First-principles data

Compound	Symmetry	System	Theory	net atomic charge of Mg from Bader analysis, lowest-energy state [e]	Mg magnetic moment in the lowest-energy configuration [Bohr magnetons]	Relaxation volume in the lowest-energy state [Å3]	Nearest magnesium-nitrogen separation in the lowest-energy state [angstrom]
cubic hafnium nitride (HfN)	Fm-3m, no. 225	Mg diffusing by the vacancy mechanism, on the Hf sublattice, in a pair with one Hf vacancy	DFT (r2SCAN)	1.72	0	-5.2	2.16